{"compound": "amorphous SiO2 with 4.1 OH per nm²", "system": "C atom (in a molecule with no bond to the surface; bonded to 3 H and Si; one of 3 alike) of intact adsorbed SiMe3(OMe), coverage 0.69 per nm²", "method": "r2SCAN on r2SCAN+rVV10 geometries", "remark": "one small patch, and a learned potential made the glass; the surface is metastable, as it has a lower form", "C Bader charge (ground state) [e]": -0.76, "Bader charge on core-ionised C, counting the hole's positive charge [e]": -1.41, "gain in QTAIM electron population of the adsorbate due to the core hole (exaggerates the charge transfer)": 0.04, "range of initial-state C 1s core-level shifts among like atoms (max − min) [eV]": 0.08}